At the GGA-PBE level, the point defect V_Al⁰ in In3AlP3As (R3m, no. 160) (32-atom host supercell, chemical potentials taken from the elemental phases) shows a formation energy of 4.6 eV. According to GGA-PBE, the (11-20) surface of Cs2O (R-3m) (8.5 Å film) has an EA of 1.4 eV. Experimentally, Cs2O (R-3m) has an electron affinity of 0.6 eV (n-type). At the rev-vdW-DF2 level, a nanosheet of ordered W0.5Mo0.5Te2 (Pmn2_1, no. 31) (1L) shows a DOS near EF (about ±0.2 eV) of 0.187 states/eV per atom. According to GGA-PBE, a (010) slab of FeB-type titanium monosilicide (Pnma, no. 62) (7.3-Å-thick slab) has a WF of 3.9 eV.